{"formula": "cubic Pd2AlGe", "sg": "Fm-3m, #225", "xc": "DFT-r2SCAN", "magnetic moment [μB per atom]": 0.00}
{"formula": "ReSiN2", "sg": "R-3m", "xc": "DFT-r2SCAN", "formation energy [eV per atom]": -0.79}
{"formula": "orthorhombic BeTiO3", "sg": "Amm2, #38", "xc": "DFT-r2SCAN", "largest coupling of a longitudinal thickness vibration [%]": 1.6, "largest longitudinal piezoelectric strain coefficient [pC/N]": 4.0, "largest longitudinal piezoelectric stress coefficient [C/m²]": 0.70, "largest transverse coefficient e31,f of a clamped film [C/m²]": 0.54, "largest longitudinal piezoelectric voltage coefficient [mV m/N]": 30.7, "largest harvesting figure e31,f²/ε [GPa]": 4.4}
{"formula": "Ba6HfTi5O18", "sg": "Amm2", "xc": "r²SCAN+rVV10", "formation energy [eV per atom]": -3.52}
{"formula": "cubic PtSbS", "sg": "P213, #198", "xc": "DFT-r2SCAN", "formation energy [eV per atom]": -0.46}
{"formula": "rhombohedral NaGaTe2", "sg": "R3m, #160", "xc": "DFT-r2SCAN", "density [g/cm³]": 4.50, "cohesive energy [eV/atom]": 2.65, "states at Fermi level [per eV per atom]": 0.192}
{"formula": "tetragonal LaNiCuGe2", "sg": "I-4m2, #119", "xc": "r²SCAN+rVV10", "magnetic moment [μB per atom]": 0.00}
{"formula": "hexagonal Ti2AlB2", "sg": "P63/mmc, #194", "xc": "r²SCAN+rVV10", "formation energy [eV per atom]": -0.84}
{"formula": "rhombohedral AgAu3Bi2", "sg": "R-3m, #166", "xc": "isotropic Eliashberg theory in PBEsol", "superconducting temperature by isotropic Eliashberg theory [K]": 0.4}
{"formula": "LiAsO3", "sg": "Pnma", "xc": "DFT-r2SCAN", "change of the mean refractive index with pressure [10⁻³ per GPa]": -5.94, "largest stress-optic coefficient [per TPa]": 3.64, "largest acousto-optic figure of merit for longitudinal sound [10⁻¹⁵ s³/kg]": 3.21, "largest Brillouin figure n⁷p²/ρv [10⁻⁹ m² s/kg]": 193}
{"formula": "cubic K2TlAsS3", "sg": "P213, #198", "xc": "r²SCAN+rVV10", "volume [Å³ per atom]": 28.5}
{"formula": "Na5AgBi2", "sg": "P-6m2", "xc": "DFT-r2SCAN", "formation energy [eV per atom]": -0.41}
{"formula": "orthorhombic LiLaGe2", "sg": "Pnma, #62", "xc": "r²SCAN+rVV10", "highest plasma frequency of any direction [eV]": 2.67, "difference between the highest and the lowest plasma frequency [eV]": 1.07}
{"formula": "orthorhombic Rb2PdP2", "sg": "Cmcm, #63", "xc": "DD-r²SCANH with spin-orbit coupling", "computed band gap [eV]": 2.04}
{"formula": "Sc2MgFe", "sg": "P4/mmm", "xc": "DFT-r2SCAN", "magnetic moment [μB per atom]": 0.24}
{"formula": "rhombohedral KC8", "sg": "R3m, #160", "xc": "r²SCAN+rVV10", "least plasma energy over polarisations [eV]": 1.48, "share of sunlight that a flat surface absorbs [%]": 50, "plasmonic quality −ε1/ε2 at 633 nm": 2.74, "reflectance at 633 nm [%]": 57}
{"formula": "Mg2Cd", "sg": "Pnma", "xc": "DFT-r2SCAN", "formation energy [eV per atom]": -0.08}
{"formula": "RbMgBr3", "sg": "P63/mmc", "xc": "r²SCAN+rVV10", "volume [Å³ per atom]": 30.4}
{"formula": "Li4H3F", "sg": "P3m1", "xc": "DFT-r2SCAN", "formation energy [eV per atom]": -1.11}
{"formula": "tetragonal SrRh2Zn2", "sg": "I4/mmm, #139", "xc": "DFT-r2SCAN", "formation energy [eV per atom]": -0.35}
{"formula": "hexagonal TiBeSi", "sg": "P63/mmc, #194", "xc": "anisotropic Eliashberg theory in PBEsol", "superconducting temperature by anisotropic Eliashberg theory [K]": 0.0}
{"formula": "trigonal Rh2CuH3", "sg": "P-3m1, #164", "xc": "DFT-r2SCAN", "density [g/cm³]": 9.57, "energy above competing phases [meV/atom]": 45, "cohesive energy [eV/atom]": 3.60, "states at Fermi level [per eV per atom]": 0.42}
{"formula": "ReGa3", "sg": "Cmmm", "xc": "DFT-r2SCAN", "spin polarisation of the current, negative for the minority spin [%]": 0.0, "lowest plasma frequency of any direction [eV]": 0.58, "highest plasma frequency of any direction [eV]": 1.09, "resistivity times mean free path [10⁻¹⁶ Ω m²]": 154.5, "resistivity times mean free path, along the best axis [10⁻¹⁶ Ω m²]": 87.3, "resistivity times mean free path, along the worst axis [10⁻¹⁶ Ω m²]": 275.0}
{"formula": "tetragonal K2MgSnSe4", "sg": "I-42m, #121", "xc": "the Wannier-Mott model (on r²SCAN's masses and permittivity)", "radius of the exciton by the Wannier-Mott model [Å]": 10.3, "binding energy of the exciton by the Wannier-Mott model [eV]": 0.142}